{"formula": "amorphous SiO2 slab bearing 4.1 OH per square nanometer of surface", "case": "band of the N-C stretch of CH2 bonded to C and N (mixed with the rock of CH3 bonded to C; C-C stretch of CH3 bonded to C; the lower in wavenumber of 2 such; one mode per cell) at the reacting site before the step (O)2Hf(NEtMe)2* + H2O → (O)2Hf(NEtMe)(OH)* + HNEtMe (earlier: Hf(NEtMe)4 binds at O-H and loses NEtMe as HNEtMe, then the grafted group loses NEtMe as HNEtMe to another O-H), 1.5 nm² per periodic cell", "xc": "r2SCAN+rVV10", "remark": "one small patch, and a learned potential made the glass", "mean length of the bonds involved in the stretch [Å]": 1.456, "longitudinal interatomic force constant (Cartesian IFC) of the bond [eV/Å²]": 18.8, "contrib. of named motion to band [%]": 26}
{"formula": "β-Si3N4(0001) functionalized with NH2 at 6.0/nm² and NH at 6.0/nm²", "case": "band of the antisymmetric N-H stretch of weakly hydrogen-bonded NH2 bonded to Si (one mode per cell) at the reacting site after the step N-H* + N-HfCl3* → (N)2HfCl2* + HCl (earlier: HfCl4 binds at N-H and loses Cl as HCl), 1.5 nm² per periodic cell", "xc": "rev-vdW-DF2", "remark": "the product may have lower forms", "mean length of the bonds involved in the stretch [Å]": 1.017}
{"formula": "H-covered Si(001)-2×1", "case": "band of the Ge-B stretch of BH2 bonded to two Ge (the lower in wavenumber of 2 such; one mode per cell) at the reacting site after the step BH3(g) + H* → BH2* + H2(g) (at a surface Ge atom next to Ge), 2.4 nm² cell", "xc": "r2SCAN+rVV10", "remark": "the product may have lower forms", "mean length of the bonds involved in the stretch [Å]": 2.196, "longitudinal interatomic force constant (Cartesian IFC) of the bond [eV/Å²]": 3.4}